Computed values

| Formula | Space group | System | Functional | Remark | Result | expt. |
|---|---|---|---|---|---|---|
| indium metal | - | (0001) slab, about 14 Å thick, with Ag for the outermost In | r2SCAN meta-GGA | - | calculated band gap 0.00 eV | - |
| Br1 O4 Sb2 Y1 | #123 | - | DFT-LDA | - | calculated band gap 0.52 eV | - |
| Gd1 Pd1 Ru1 Si2 (100) surface | #119 | 8.2 Å film | r2SCAN meta-GGA | doubtful: it includes the strain energy of another functional's geometry | surface energy 1.93 J/m² | - |
| S1 Se1 Sn1 | #156 | As_{S} center (site 3 of 3), 1 in 12 | DFT-LDA | doubtful | net spin moment of the cell 0.009 μB; largest spin moment on one atom 0.001 μB | - |
| O6 Si2 Ti1 | #21 | Bi_{Ti} center, 1 in 4 | DFT (PBEsol) | - | net spin moment of the cell 1 μB; largest spin moment on one atom 0.191 μB | - |
| Cd2 Eu1 Hg2 Lu3 | #115 | - | MACE-MPA-0 (machine-learned potential) | - | volume 25.7 Å³ per atom | - |
| Gd1 Tl3 | #221 | - | DFT (PBE) | - | mean Fermi velocity 4.545 10⁵ m/s; largest spin moment on one atom 6.767 μB | - |
| Mo1 Te4 W1 | #51 | ultrathin sheet, 3 layers | rVV10 | - | electron affinity 3.99 eV | - |
| As2 Ca1 V2 | #164 | - | PET-OMat-S (machine-learned potential) | - | elastic constant C44 44.43 GPa | - |
| Bi8Te5Se | P2/m | - | PET-OMAD-S+D3(BJ) (machine-learned potential) | - | shear modulus (Hill average) 16.56 GPa; Young's modulus (Hill average) 44.40 GPa; highest zone-centre vibration of the computed cell 138.8 cm⁻¹; Poisson's ratio (Hill average) 0.341; longitudinal speed of sound in a polycrystal 2.744 km/s; transverse speed of sound in a polycrystal 1.349 km/s | - |
| beta-Si3N4 | P63/m | C substituting for N (site 1 of 2), 1 in 24 | DFT (PBEsol) | - | net spin moment of the cell 1 μB; largest spin moment on one atom 0.348 μB | - |
| Ni2 Pt1 Rh2 Ru1 | #12 | - | DFT (PBE) | - | density of states within about 0.4 eV of the Fermi level 1.571 states/eV per atom | - |
| Ga2NP | Pmn21 | (100) surface, 7.0 Å film | PBE+D4 | doubtful: it includes the strain energy of another functional's geometry | surface energy 0.84 J/m² | - |
| Bi1 Ge1 Sb1 Te4 | #12 | ultrathin sheet, 1 layer | optB86b-vdW | - | electron affinity 4.28 eV | - |
| A-type yttrium sesquioxide (11-20) surface | - | 5.5 Å film | WC | doubtful: it includes the strain energy of another functional's geometry | surface energy 1.62 J/m² | Y2O3 (cubic, Ia-3): mean surface energy 1.66 J/m² (surface enthalpy) |
| GaAl3O6 | R3 | Hg substituting for Ga, 1 in 4 | mBJ | - | net spin moment of the cell 1 μB; largest spin moment on one atom 0.155 μB | - |
| rutile germanium(IV) oxide (100) surface | - | 8.8 Å film | HSE06@PBE | - | ionization potential 9.88 eV | - |
| Al3 Cu1 | #12 | - | DFT (PBEsol) | - | volume 14.8 Å³ per atom | - |
| Br1 Cl1 Rb2 (110) surface | #123 | 14.5 Å film | DFT (PBE) | - | ionization potential 5.37 eV | - |
| O3 Sc1 Y1 | #155 | - | MACE-MPA-0+D3(BJ) (machine-learned potential) | - | volume 13.2 Å³ per atom | - |
| CsRbNi2Cl6 | P-6m2 | - | MACE-MPA-0+D3(BJ) (machine-learned potential) | - | bulk modulus 22 GPa | - |
| O2 Ti3 (10-11) surface | #167 | 6.3 Å film | DFT (PBEsol) | - | calculated band gap 0.00 eV | - |
| hexagonal pentatantalum trisilicide | #193 | Nb_{Ta} center (8-fold site), 1 in 20 | PET-OMat-S (machine-learned potential) | - | substitution energy -0.07 eV | - |
| 2H-molybdenum(IV) selenide | - | - | PBE+D3(BJ) | - | lattice constant a 3.277 Å; lattice constant c 12.73 Å | a = 3.288 Å (2H) |
| Cd1 Mg2 O4 Zn1 (11-20) surface | #156 | 5.1 Å film | HSE06@PBE | - | calculated smallest direct gap 3.107 eV | - |
| α-tin(II) oxide | - | ultrathin sheet, 2 layers | optB88-vdW | - | ionization potential 4.60 eV | SnO (P4/nmm): ionisation energy 4.65 eV (film, p-type, measured in air, photoelectron spectroscopy in air) |
| antifluorite dilithium sulfide (111) surface | #225 | 13.2 Å film | MACE-MPA-0+D3(BJ) (machine-learned potential) | - | surface energy 0.64 J/m² | - |
| PbGe3STe2Se | Pm | - | rev-vdW-DF2 | - | energy of mixing from PbGe3SSe3 and PbGe3STe3 in the Pm structure -8.203 meV/atom | - |
| Mg1 S1 Se4 Zn4 (11-20) surface | #160 | 8.1 Å film | DFT (PBE) | - | electron affinity 3.79 eV | - |
| boron nitride | #187 | ultrathin sheet, 3 layers | rev-vdW-DF2 | - | ionization potential 5.95 eV | - |
| P4 Ta1 | #15 | V_{P}^{0} center (next to 2 P and 2 Ta), 30-atom cell, Ta-rich | SevenNet-0 (machine-learned potential) | - | formation energy 1.45 eV | - |
| As1 O6 Pb1 Sb1 (11-20) surface | #149 | 10.4 Å film | DFT (PBE) | - | electron affinity 4.77 eV | - |